DFT results

Q: What does r²SCAN+rVV10 give for the reaction O-Zr(OMe)3* + H2O → O-Zr(OH)(OMe)2* + MeOH (co-reactant's ligand exchange; following O-H* + Zr(OMe)4 → O-Zr(OMe)3* + MeOH; the grafted Zr is bonded to two O of the surface) on hydroxylated monoclinic ZrO2 (-111) with a bridging OH density of 4.5 nm⁻² (cell area 1.33 nm²)?
A: The newly formed Zr–O bond distance in the final state is 1.96 Å.

Task: estimate the r²SCAN+rVV10 result for the reaction O-H* + O-Zr(NEtMe)3* → (O)2Zr(NEtMe)2* + HNEtMe (later ligand exchange; following O-H* + Zr(NEtMe)4 → O-Zr(NEtMe)3* + HNEtMe; the grafted Zr is bonded to one O and one OH of the surface) on amorphous Ta2O5 with a surface OH concentration of 4.7 per nm² (1.27 nm² supercell) (remark: may be largely strain; one patch of a glass that a learned potential made).
Answer: new Zr-O bond length in the product 2.16 Å